Crystal & Space group & System & Method & Remark & Binding energy of a single interstitial Na atom [eV] & Insertion voltage for a single Na atom [V] \\
\hline
Nb₂Mo₂O₁₁ & #14 & Naᵢ & r2SCAN & may include the filling of a band & 2.48 & 2.48 \\